Computed values

Compound, Space group, System, Functional, Remark, Result
WS2, -, free-standing 2D crystal, HSE, -, conduction band minimum below the vacuum level 3.56 eV
Ti3NbSi8, Amm2, -, r²SCAN, -, "theoretical density 4.444 g/cm³; mean nearest-neighbor separation 2.492 angstrom; unit cell dimension a 7.165 angstrom; lattice constant b 3.527 angstrom; lattice parameter c 13.64 angstrom; ⟨dNN⟩ (Nb site, 10-fold coordination) 2.698 angstrom"
NbSe2, -, "sheet, +2% biaxial strain in its plane", GGA-PBE, -, lowest zone-center optical phonon frequency (negative if imaginary) 119.2 cm-1
orthorhombic YSc6InN8, Pmm2, +1.5% biaxial strain in the (001) plane, GGA-PBE, doubtful: the gap is so narrow that the bands may be inverted, me* 0.29 m_0